Calculated properties

r2SCAN-D4//ωB97X-D3(BJ) run on gas-phase ion-pair formation e⁻ + Al(EtCp)Me → Al(EtCp)⁺ + CH3⁻ + e⁻ (remark: not checked against measurements) finished: thermochemical threshold energy at 0 K = 8.43 eV
DD-RSH-CAM run on yttrium aluminum garnet (Al₅O₁₂Y₃), interstitial copper atom (remark: a lower state may be missing; a further charge may be stable; this method missed its lab check) finished: lowest stable charge = -1 e